Computed values

1. gaseous GeH2⁺, doublet, in loosely held pieces, cation of: germylene: ωB97X-D3(BJ) zero-point vibrational energy (ZPVE) 0.326 eV
2. gaseous ZrCl2(OEt)⁻, singlet, anion of: dichloro(ethoxo)zirconium: ωB97X-D3(BJ) zero-point vibrational energy (ZPVE) 1.950 eV
3. gaseous NH⁺, doublet, cation of: imidogen: ωB97X-D3(BJ) (remark: a ground state's spin is unsure) zero-point vibrational energy (ZPVE) 0.185 eV, harmonic wave number ν̃_harm 2988 cm-1
4. gaseous SiMe2(SiH3)⁻, singlet, anion of: dimethyl(silyl)silicon: ωB97X-D3(BJ) zero-point vibrational energy (ZPVE) 2.637 eV
5. gaseous ZnCl⁺, singlet, cation of: zinc monochloride: ωB97X-D3(BJ) zero-point vibrational energy (ZPVE) 0.029 eV, harmonic wave number ν̃_harm 475 cm-1
6. gaseous Ga(GeH3)Cl2⁻, doublet, anion of: dichloro(germyl)gallium: ωB97X-D3(BJ) zero-point vibrational energy (ZPVE) 0.674 eV, lowest harmonic vibrational wavenumber 63 cm-1, largest harmonic wavenumber 2076 cm-1
7. gaseous Ni(CO)2(thf)⁺, doublet, cation of: dicarbonyl(tetrahydrofuran)nickel: ωB97X-D3(BJ) zero-point vibrational energy (ZPVE) 3.671 eV
8. gaseous SnH3(iPr)⁻, doublet, anion of: trihydrido(isopropyl)tin: ωB97X-D3(BJ) (remark: the ion is at best metastable) zero-point vibrational energy (ZPVE) 2.940 eV
9. gaseous Sn(O2CH)2⁺, doublet, cation of: bis(formato)tin: ωB97X-D3(BJ) zero-point vibrational energy (ZPVE) 1.309 eV
10. gaseous TiMe3⁺, singlet, cation of: trimethyltitanium: ωB97X-D3(BJ) zero-point vibrational energy (ZPVE) 2.785 eV
11. gaseous MoF3⁺, triplet, cation of: molybdenum trifluoride: ωB97X-D3(BJ) zero-point vibrational energy (ZPVE) 0.167 eV
12. gaseous ScCl2(NEtMe)⁺, doublet, rearranged, cation of: dichloro(ethylmethylamido)scandium: ωB97X-D3(BJ) zero-point vibrational energy (ZPVE) 3.035 eV
13. gaseous MnCl(CO)2⁻, quartet, anion of: dicarbonylchloromanganese: ωB97X-D3(BJ) (remark: a ground state's spin is unsure) zero-point vibrational energy (ZPVE) 0.417 eV, lowest harmonic vibrational wavenumber 72 cm-1, largest harmonic wavenumber 1980 cm-1
14. gaseous GaMe2(NCO)⁺, doublet, cation of: (isocyanato)dimethylgallium: ωB97X-D3(BJ) zero-point vibrational energy (ZPVE) 2.280 eV
15. gaseous W(CO)2(N2)⁻, doublet, anion of: dicarbonyl(dinitrogen)tungsten: ωB97X-D3(BJ) zero-point vibrational energy (ZPVE) 0.677 eV, lowest harmonic vibrational wavenumber 89 cm-1, largest harmonic wavenumber 2196 cm-1
16. gaseous CrOF4⁺, doublet, rearranged, cation of: tetrafluorooxochromium: ωB97X-D3(BJ) zero-point vibrational energy (ZPVE) 0.341 eV, lowest harmonic vibrational wavenumber 60 cm-1, largest harmonic wavenumber 1216 cm-1
17. gaseous FeBr, name: iron monobromide: ωB97X-D3(BJ) (remark: a ground state's spin is unsure) zero-point vibrational energy (ZPVE) 0.019 eV, harmonic wave number ν̃_harm 302 cm-1
18. gaseous Co(SiCl3)(CO)4⁻, doublet, anion of: tetracarbonyl(trichlorosilyl)cobalt: ωB97X-D3(BJ) zero-point vibrational energy (ZPVE) 1.013 eV
19. gaseous NC4H8⁺, singlet, rearranged, cation of: the neutral radical of the pyrrolidino ligand: ωB97X-D3(BJ) zero-point vibrational energy (ZPVE) 3.271 eV
20. gaseous B(OiPr)3⁺, doublet, rearranged, cation of: triisopropoxyborane: ωB97X-D3(BJ) zero-point vibrational energy (ZPVE) 8.202 eV
21. gaseous [(ZnBr2)2]⁻, doublet, rearranged, anion of: zinc dibromide dimer: ωB97X-D3(BJ) zero-point vibrational energy (ZPVE) 0.103 eV, lowest harmonic vibrational wavenumber 50 cm-1, largest harmonic wavenumber 298 cm-1
22. gaseous LaMeCl2⁺, doublet, cation of: dichloro(methyl)lanthanum: ωB97X-D3(BJ) zero-point vibrational energy (ZPVE) 0.938 eV, lowest harmonic vibrational wavenumber 25 cm-1, largest harmonic wavenumber 3272 cm-1
23. gaseous Nb(O)H⁺, doublet, cation of: hydridooxoniobium: ωB97X-D3(BJ) zero-point vibrational energy (ZPVE) 0.230 eV
24. gaseous SnF2Cl2⁻, doublet, anion of: dichlorodifluorotin: ωB97X-D3(BJ) zero-point vibrational energy (ZPVE) 0.140 eV, lowest harmonic vibrational wavenumber 55 cm-1, largest harmonic wavenumber 567 cm-1
25. gaseous Rh(OAc)⁻, quartet, anion of: (acetato)rhodium: ωB97X-D3(BJ) (remark: a ground state's spin is unsure) zero-point vibrational energy (ZPVE) 1.376 eV, lowest harmonic vibrational wavenumber 40 cm-1, largest harmonic wavenumber 3157 cm-1
26. gaseous Al(CH2tBu)Cl2, name: dichloro(neopentyl)aluminium: ωB97X-D3(BJ) zero-point vibrational energy (ZPVE) 4.178 eV
27. gaseous Ir(C5Me5)(C2H4)2⁻, doublet, anion of: bis(ethylene)(pentamethylcyclopentadienyl)iridium: ωB97X-D3(BJ) (remark: more diffuse functions might bind the anion more; the ion is at best metastable) zero-point vibrational energy (ZPVE) 8.952 eV
28. gaseous MoO2Cl2(py), name: dichlorodioxo(pyridine)molybdenum: ωB97X-D3(BJ) zero-point vibrational energy (ZPVE) 2.775 eV
29. gaseous RuCl2Br⁺, triplet, cation of: bromodichlororuthenium: ωB97X-D3(BJ) (remark: a ground state's spin is unsure) zero-point vibrational energy (ZPVE) 0.100 eV
30. gaseous ZnCl(OH)⁻, doublet, anion of: chloro(hydroxo)zinc: ωB97X-D3(BJ) zero-point vibrational energy (ZPVE) 0.359 eV
31. gaseous WCp2H, name: bis(cyclopentadienyl)hydridotungsten: ωB97X-D3(BJ) zero-point vibrational energy (ZPVE) 4.843 eV
32. gaseous GeMe2(iPr), name: isopropyldimethylgermanium: ωB97X-D3(BJ) zero-point vibrational energy (ZPVE) 4.545 eV